DFT results

[harmonic transition-state theory on RPBE//rev-vdW-DF2] dissociation of adsorbed C2H6 into 2 adsorbed CH3 on Ru(10-15) (remark: the reactant is unbound in this method, so this means little): log₁₀ of the forward rate constant kf (s⁻¹) at 200 °C = -3.9, log₁₀ of the forward rate constant kf (s⁻¹) at 300 °C = -1.0, log₁₀ of the forward rate constant kf (s⁻¹) at 400 °C = 1.1
[harmonic transition-state theory on rev-vdW-DF2] reaction MoCp(NO)* → Mo(NO)* + (Cp)* on Mo(110) (remark: this method missed its lab check on barriers; the path may rise further; only an estimate, as no saddle converged): log₁₀ of the forward rate constant kf (s⁻¹) at 200 °C = 3.1, log₁₀ of the forward rate constant kf (s⁻¹) at 300 °C = 4.9, log₁₀ of the forward rate constant kf (s⁻¹) at 400 °C = 6.1